Computed values

- a-InGaZnO₄ cooled at a rate of 3 × 10¹² K/s, O atom (bonded to 1 Ga and 3 Zn; 3.77 Å from the defect) at interstitial H (charge -1; as a hydroxyl; nearest metals Zn at 2.3 Å, Zn at 2.5 Å, In at 2.6 Å, In at 2.6 Å and Ga at 3.0 Å): LAK on r²SCAN geometries (remark: such values missed their lab check; a learned potential made the glass; it may ionize in a larger cell; metals trap two of the electrons, and in HSE06 such forms are almost never as stable as charge +1) NQCC C_Q for ¹⁷O 2.76 MHz